First-principles data

[r2SCAN+rVV10] Si(110) surface with each topmost Si atom bonded to one H atom, etch step (*Si)Si(OH)3 + H2O(g) + NH3(g) → *SiH + NH3(g) + Si(OH)4(g) (H2O breaking the last Si-Si back bond, with NH3 as the proton's relay; once the site has reacted with 2 H2O), 1.25 nm² cell (remark: may include the relief of strain in an etched pit): Δμ_⊥ per cell (outward positive, post-step minus pre-step surface, any gas product gone) = -0.08 e Å
[r2SCAN+rVV10] hydrogen-passivated Ge(100)-2×1 surface with one hydrogen atom on each dimer atom, etch step (*Ge)2(*GeH)GeH + HBr(g) → (*Ge)(*GeH)GeHBr + *GeH (HBr breaking the Ge-Ge back bond), 1.28 nm² cell: Δμ_⊥ per cell (outward positive, post-step minus pre-step surface, any gas product gone) = -0.22 e Å
[r2SCAN+rVV10] amorphous SiO2 with 4.1 OH per nm², etch step (*O)SiCl3 + HCl(g) → *OH + SiCl4(g) (HCl breaking the last Si-O back bond; once the site has reacted with 2 HCl), at the Si that starts bonded to O at 1.61, Cl at 2.01, Cl at 2.03 and Cl at 2.04 Å, whose 1.61 Å bond breaks, 1.45 nm² cell (remark: one patch of a glass that a learned potential made; one site of one small amorphous model; the surface is metastable, as it has a lower form): Δμ_⊥ per cell (outward positive, post-step minus pre-step surface, any gas product gone) = 0.06 e Å
[r2SCAN+rVV10] amorphous Si3N4 with 4.3 F and 4.3 NH per nm², etch step (*N)3SiF + H(g) → (*N)2SiF• + *NH (H• breaking the Si-N back bond, from the N side), at a site with one Si that starts bonded to F at 1.58, N at 1.73, N at 1.77 and N at 1.80 Å, whose 1.73 Å bond breaks, 1.16 nm² cell (remark: its edge-sharing tetrahedra may be unusually reactive; one patch of a glass that a learned potential made; one site of one small amorphous model; other bonds change too; the surface is metastable, as it has a lower form): Δμ_z per cell (surface with adsorbed products − initial surface, z pointing out of the surface) = 0.09 e Å
[r2SCAN+rVV10] adsorbate-free (1-102) surface of alpha-phase Al₂O₃, etch step *Al + *OH + HCl(g) → *Al-Cl + H2O(g) (HCl turning OH into H2O; once the site has reacted with 1 HCl), 1.22 nm² cell (remark: the saddle covers only a later part of the step): dipole change Δμ per cell along the outward surface normal (TS minus starting surface) = 0.02 e Å
[r2SCAN+rVV10] AlN(10-10) with all top-layer Al and N atoms singly terminated by NH₂ and H, respectively, etch step *Al + *NH2 + HCl(g) + H2O(g) → *Al-Cl + H2O(g) + NH3(g) (HCl turning NH2 into NH3, with H2O as the proton's relay), 0.93 nm² cell: Δμ_⊥ per cell (outward positive, post-step minus pre-step surface, any gas product gone) = -0.26 e Å
[r2SCAN+rVV10] otherwise hydrogen-covered diamond (111) surface, reaction NH2* → NH* + H* (decomposition of an adsorbed fragment; the group's H moves to a surface C atom that is two bonds from its site) at two neighbouring top atoms (C-NH2 and bare C), 0.88 nm² cell: outward dipole change Δμ per cell (TS − initial surface) = -0.10 e Å, change in the outward cell dipole on forming the adsorbed products, relative to the surface before the step = -0.05 e Å
[r2SCAN+rVV10] monoclinic HfO₂(-111) hydroxylated to 2.3 terminal OH/nm² and 2.3 bridging OH/nm², reaction O-TaCl4* + H2O → O-TaCl3(OH)* + HCl (co-reactant's ligand exchange; following O-H* + TaCl5 → O-TaCl4* + HCl; the grafted Ta is bonded to two O of the surface), 1.31 nm² cell (remark: the reference surface relaxed to a lower form; the saddle covers only part of the step; the surface rearranged as it relaxed): outward dipole change Δμ per cell (TS − initial surface) = -0.28 e Å